HSE06 + SOC predicts that hole carriers in ordered BeSn<sub>0.5</sub>Si<sub>0.5</sub>As<sub>2</sub> (space group I-4, No. 82) has a Seebeck coefficient at 600 K (doping 1e+18 per cm³) of 516 μV/K, a Seebeck coefficient at 600 K (doping 1e+19 per cm³) of 326 μV/K, a Seebeck coefficient at 600 K (doping 1e+20 per cm³) of 170 μV/K and a Seebeck coefficient at 600 K (doping 1e+21 per cm³) of 68 μV/K. HSE06 + SOC predicts that hole carriers in ordered ZnTe<sub>0.5</sub>S<sub>0.5</sub> (space group P-4m2, No. 115) has a Seebeck coefficient at 600 K (doping 1e+18 per cm³) of 503 μV/K, a Seebeck coefficient at 600 K (doping 1e+19 per cm³) of 314 μV/K, a Seebeck coefficient at 600 K (doping 1e+20 per cm³) of 173 μV/K and a Seebeck coefficient at 600 K (doping 1e+21 per cm³) of 110 μV/K. HSE06 + SOC predicts that holes in In2Te3 (space group I41md) has a Seebeck coefficient at 600 K (doping 1e+18 per cm³) of 509 μV/K, a Seebeck coefficient at 600 K (doping 1e+19 per cm³) of 316 μV/K, a Seebeck coefficient at 600 K (doping 1e+20 per cm³) of 160 μV/K and a Seebeck coefficient at 600 K (doping 1e+21 per cm³) of 66 μV/K. HSE06 + SOC predicts that hole carriers in CN (space group Pnnm, No. 58) has a Seebeck coefficient at 600 K (doping 1e+18 per cm³) of 536 μV/K, a Seebeck coefficient at 600 K (doping 1e+19 per cm³) of 339 μV/K, a Seebeck coefficient at 600 K (doping 1e+20 per cm³) of 156 μV/K and a Seebeck coefficient at 600 K (doping 1e+21 per cm³) of 42 μV/K. HSE06 + SOC predicts that n-type conduction in SnS (space group Cmc2<sub>1</sub>, No. 36) has a Seebeck coefficient at 600 K (doping 1e+18 per cm³) of -504 μV/K, a Seebeck coefficient at 600 K (doping 1e+19 per cm³) of -312 μV/K, a Seebeck coefficient at 600 K (doping 1e+20 per cm³) of -162 μV/K and a Seebeck coefficient at 600 K (doping 1e+21 per cm³) of -79 μV/K. r2SCAN + SOC predicts that electrons in Na(H3PO4)(HSO4) (space group P21) has a Seebeck coefficient at 600 K (doping 1e+18 per cm³) of -502 μV/K, a Seebeck coefficient at 600 K (doping 1e+19 per cm³) of -306 μV/K and a Seebeck coefficient at 600 K (doping 1e+20 per cm³) of -130 μV/K. HSE06 + SOC gives n-type conduction in Cs(NH<sub>3</sub>)NH<sub>2</sub> (space group Pnma, No. 62) a Seebeck coefficient at 600 K (doping 1e+18 per cm³) of -475 μV/K, a Seebeck coefficient at 600 K (doping 1e+19 per cm³) of -280 μV/K and a Seebeck coefficient at 600 K (doping 1e+20 per cm³) of -111 μV/K. HSE06 + SOC gives hole carriers in CuMg<sub>2</sub>InSe<sub>4</sub> (space group Cm, No. 8) a Seebeck coefficient at 600 K (doping 1e+18 per cm³) of 649 μV/K, a Seebeck coefficient at 600 K (doping 1e+19 per cm³) of 451 μV/K, a Seebeck coefficient at 600 K (doping 1e+20 per cm³) of 257 μV/K and a Seebeck coefficient at 600 K (doping 1e+21 per cm³) of 95 μV/K. r2SCAN + SOC gives hole carriers in NaAl(CO<sub>3</sub>)(OH)<sub>2</sub> (space group Imma, No. 74) (remark: The holes are so heavy that they may hop rather than move in bands, which the calculation assumes) a Seebeck coefficient at 600 K (doping 1e+18 per cm³) of 813 μV/K, a Seebeck coefficient at 600 K (doping 1e+19 per cm³) of 615 μV/K, a Seebeck coefficient at 600 K (doping 1e+20 per cm³) of 416 μV/K and a Seebeck coefficient at 600 K (doping 1e+21 per cm³) of 216 μV/K. HSE06 + SOC gives n-type conduction in BaHCl (space group P4/nmm, No. 129) a Seebeck coefficient at 600 K (doping 1e+18 per cm³) of -508 μV/K, a Seebeck coefficient at 600 K (doping 1e+19 per cm³) of -312 μV/K and a Seebeck coefficient at 600 K (doping 1e+20 per cm³) of -134 μV/K. HSE06 + SOC predicts that n-type conduction in Pb<sub>2</sub>Ti<sub>3</sub>O<sub>8</sub> (space group C2/m, No. 12) has a Seebeck coefficient at 600 K (doping 1e+18 per cm³) of -651 μV/K, a Seebeck coefficient at 600 K (doping 1e+19 per cm³) of -454 μV/K, a Seebeck coefficient at 600 K (doping 1e+20 per cm³) of -264 μV/K and a Seebeck coefficient at 600 K (doping 1e+21 per cm³) of -121 μV/K. r2SCAN + SOC predicts that holes in MgCd3Te4 (space group P-43m) has a Seebeck coefficient at 600 K (doping 1e+18 per cm³) of 588 μV/K, a Seebeck coefficient at 600 K (doping 1e+19 per cm³) of 391 μV/K, a Seebeck coefficient at 600 K (doping 1e+20 per cm³) of 203 μV/K and a Seebeck coefficient at 600 K (doping 1e+21 per cm³) of 74 μV/K. HSE06 + SOC predicts that hole carriers in B2 HfOs has a Seebeck coefficient at 600 K (doping 1e+18 per cm³) of 12 μV/K, a Seebeck coefficient at 600 K (doping 1e+19 per cm³) of 12 μV/K, a Seebeck coefficient at 600 K (doping 1e+20 per cm³) of 12 μV/K and a Seebeck coefficient at 600 K (doping 1e+21 per cm³) of 15 μV/K. r2SCAN + SOC predicts that hole carriers in cubic CaAuBi (remark: The undoped crystal's own electrons and holes change the coefficient by 10 μV/K or more up to 10²⁰ per cm³ at 300 K, up to 10²⁰ at 600 K and up to 10²⁰ at 900 K, and the second set's often at heavier doping and lower temperature too. Those values, of which some even have their sign reversed, hang on the overlap, and on giving electrons and holes the same relaxation time. r2SCAN can close a real gap. HSE06 gives these bands no gap) has a Seebeck coefficient at 600 K (doping 1e+18 per cm³) of -56 μV/K, a Seebeck coefficient at 600 K (doping 1e+19 per cm³) of -56 μV/K, a Seebeck coefficient at 600 K (doping 1e+20 per cm³) of -56 μV/K and a Seebeck coefficient at 600 K (doping 1e+21 per cm³) of 25 μV/K. HSE06 + SOC predicts that hole carriers in BaSrTiSe<sub>4</sub> (space group P2<sub>1</sub>/m, No. 11) has a Seebeck coefficient at 600 K (doping 1e+18 per cm³) of 684 μV/K, a Seebeck coefficient at 600 K (doping 1e+19 per cm³) of 485 μV/K, a Seebeck coefficient at 600 K (doping 1e+20 per cm³) of 287 μV/K and a Seebeck coefficient at 600 K (doping 1e+21 per cm³) of 96 μV/K. r2SCAN + SOC predicts that hole carriers in Sr<sub>2</sub>ZnHfS<sub>5</sub> (space group Cmc2<sub>1</sub>, No. 36) has a Seebeck coefficient at 600 K (doping 1e+18 per cm³) of 640 μV/K, a Seebeck coefficient at 600 K (doping 1e+19 per cm³) of 443 μV/K, a Seebeck coefficient at 600 K (doping 1e+20 per cm³) of 252 μV/K and a Seebeck coefficient at 600 K (doping 1e+21 per cm³) of 92 μV/K. r2SCAN + SOC gives n-type conduction in hexagonal ZnTiO<sub>3</sub> a Seebeck coefficient at 600 K (doping 1e+18 per cm³) of -852 μV/K, a Seebeck coefficient at 600 K (doping 1e+19 per cm³) of -653 μV/K, a Seebeck coefficient at 600 K (doping 1e+20 per cm³) of -455 μV/K and a Seebeck coefficient at 600 K (doping 1e+21 per cm³) of -255 μV/K. HSE06 + SOC predicts that n-type conduction in TiRuRhGa (space group F-43m, No. 216) has a Seebeck coefficient at 600 K (doping 1e+18 per cm³) of 5 μV/K, a Seebeck coefficient at 600 K (doping 1e+19 per cm³) of -28 μV/K, a Seebeck coefficient at 600 K (doping 1e+20 per cm³) of -206 μV/K and a Seebeck coefficient at 600 K (doping 1e+21 per cm³) of -111 μV/K. r2SCAN + SOC gives n-type conduction in Ba<sub>2</sub>SrHf<sub>2</sub>O<sub>7</sub> (space group I4/mmm, No. 139) a Seebeck coefficient at 600 K (doping 1e+18 per cm³) of -672 μV/K, a Seebeck coefficient at 600 K (doping 1e+19 per cm³) of -474 μV/K, a Seebeck coefficient at 600 K (doping 1e+20 per cm³) of -279 μV/K and a Seebeck coefficient at 600 K (doping 1e+21 per cm³) of -90 μV/K. r2SCAN + SOC gives hole carriers in LaBiO<sub>2</sub>Te (space group I4mm, No. 107) (remark: The undoped crystal's own electrons and holes change the coefficient by 10 μV/K or more up to 10¹⁸ per cm³ at 600 K and up to 10¹⁹ at 900 K, and the second set's often at heavier doping and lower temperature too. Those values hang on the gap, and on giving electrons and holes the same relaxation time. r2SCAN usually makes a gap too narrow. HSE06 gives these bands a gap of 1.01 eV) a Seebeck coefficient at 600 K (doping 1e+18 per cm³) of 740 μV/K, a Seebeck coefficient at 600 K (doping 1e+19 per cm³) of 552 μV/K, a Seebeck coefficient at 600 K (doping 1e+20 per cm³) of 354 μV/K and a Seebeck coefficient at 600 K (doping 1e+21 per cm³) of 161 μV/K. HSE06 + SOC predicts that hole carriers in Sr<sub>4</sub>Zr<sub>3</sub>O<sub>10</sub> (space group I4/mmm, No. 139) has a Seebeck coefficient at 600 K (doping 1e+18 per cm³) of 755 μV/K, a Seebeck coefficient at 600 K (doping 1e+19 per cm³) of 557 μV/K, a Seebeck coefficient at 600 K (doping 1e+20 per cm³) of 362 μV/K and a Seebeck coefficient at 600 K (doping 1e+21 per cm³) of 185 μV/K. r2SCAN + SOC gives electrons in perovskite YGaO3 (space group Pnma) a Seebeck coefficient at 600 K (doping 1e+18 per cm³) of -488 μV/K, a Seebeck coefficient at 600 K (doping 1e+19 per cm³) of -293 μV/K and a Seebeck coefficient at 600 K (doping 1e+20 per cm³) of -121 μV/K. HSE06 + SOC predicts that hole carriers in YB<sub>4</sub> (space group P4/mbm, No. 127) has a Seebeck coefficient at 600 K (doping 1e+18 per cm³) of 3 μV/K, a Seebeck coefficient at 600 K (doping 1e+19 per cm³) of 3 μV/K, a Seebeck coefficient at 600 K (doping 1e+20 per cm³) of 4 μV/K and a Seebeck coefficient at 600 K (doping 1e+21 per cm³) of 7 μV/K. HSE06 + SOC gives n-type conduction in YHfF<sub>7</sub> (space group P2<sub>1</sub>, No. 4) a Seebeck coefficient at 600 K (doping 1e+18 per cm³) of -710 μV/K, a Seebeck coefficient at 600 K (doping 1e+19 per cm³) of -512 μV/K, a Seebeck coefficient at 600 K (doping 1e+20 per cm³) of -315 μV/K and a Seebeck coefficient at 600 K (doping 1e+21 per cm³) of -131 μV/K.